crystal & space group & system & functional & result \\
\hline
cubic Al$_4$RhCo$_3$ & Im-3m, no. 229 & -2.25% biaxial strain in (110), no Poisson relaxation & PBEsol & DOS within ~0.2 eV of E$_F$ 0.376 states/eV per atom \\
WReSnSe6 & Cm & -2% biaxial strain in the (001) plane & PBE+D3(BJ) & DOS within ~0.2 eV of E$_F$ 0.359 states/eV per atom; total energy per atom referenced to zero strain 7.084 meV per atom; mean biaxial stress (tension positive) -2.687 GPa \\